Simulation summary

Formula & Case & Method & R(Ta-N_LG) in the reactant, LG = leaving group [angstrom] & Total Wiberg-Mayer bond order to the dissociating ligand & Relaxed force constant of the cleaved bond, before cleavage [N/m] & QTAIM charge of the leaving ligand in the reactant [e] & D$_e$ to unrelaxed fragments [kJ/mol] \\
\hline
gas-phase reaction TaCl5(NCMe) → TaCl5 + MeCN & NCMe: acetonitrile & PBE0-D3(BJ) & 2.270 & 0.36 & 102 & 0.07 & 118 \\